{"compound": "Ti6GaSn", "space_group": "Pmm2", "method": "OFR2", "remark": "doubtful: it includes the strain energy of another functional's geometry", "energy of formation [eV/atom]": -0.31}
{"compound": "cubic cesium gold iridium chloride (Cs2AuIrCl6)", "space_group": "Fm-3m, No. 225", "method": "AM05", "remark": "doubtful: it includes the strain energy of another functional's geometry", "energy of formation [eV/atom]": -0.90}
{"compound": "orthorhombic lanthanum platinum silicide (LaPt4Si)", "space_group": "Cmmm, No. 65", "method": "AM05", "energy of formation [eV/atom]": -0.93}
{"compound": "Pt3IrGe4", "space_group": "C2/m", "method": "MACE-MPA-0 (machine-learned potential)", "energy of formation [eV/atom]": -0.35}
{"compound": "triclinic MgSiAsP", "space_group": "P1, No. 1", "system": "ordering with P1 symmetry, 58% of pairs unlike", "method": "SCAN", "energy of formation [eV/atom]": -0.46}
{"compound": "Zr4MoGe3", "space_group": "I4/mcm", "method": "HSE06 hybrid DFT", "energy of formation [eV/atom]": -0.79}
{"compound": "rhombohedral Lu2GeSe", "space_group": "R-3m, No. 166", "method": "HSE06 hybrid DFT", "energy of formation [eV/atom]": -1.46}
{"compound": "monoclinic Pd-Au-In compound Pd2Au3In2", "space_group": "C2/m, No. 12", "method": "HSE06 hybrid DFT", "energy of formation [eV/atom]": -0.41}
{"compound": "Ti2RuRh5", "space_group": "I4/mmm", "method": "DFT (PBEsol)", "energy of formation [eV/atom]": -0.56}
{"compound": "orthorhombic lithium gallium aluminum oxide (Li2GaAlO4)", "space_group": "Pmn21, No. 31", "method": "rSCAN", "energy of formation [eV/atom]": -2.63}
{"compound": "cubic strontium copper antimonide (Sr2CuSb)", "space_group": "Fm-3m, No. 225", "method": "r2SCAN meta-GGA", "energy of formation [eV/atom]": -0.63}
{"compound": "orthorhombic La-Au-Li compound La4Au3Li", "space_group": "Pmm2, No. 25", "method": "r2SCAN meta-GGA", "energy of formation [eV/atom]": -0.64}
{"compound": "orthorhombic Ta-W-Re compound TaW5Re", "space_group": "Fmm2, No. 42", "method": "HSE06 hybrid DFT", "energy of formation [eV/atom]": 0.00}
{"compound": "SrI2", "space_group": "P63/mmc", "method": "vdW-DF3-opt2", "energy of formation [eV/atom]": -1.89, "experiment": "SrI2 (Pbca): formation enthalpy = -563.1 kJ/mol (298 K)"}
{"compound": "orthorhombic Cu2PbSe2Te", "space_group": "Imm2, No. 44", "method": "OFR2", "remark": "doubtful: it includes the strain energy of another functional's geometry", "energy of formation [eV/atom]": -0.18}
{"compound": "Cu3Ag", "space_group": "I4/mmm", "method": "PET-MAD-S 1.6 (machine-learned potential)", "energy of formation [eV/atom]": 0.09}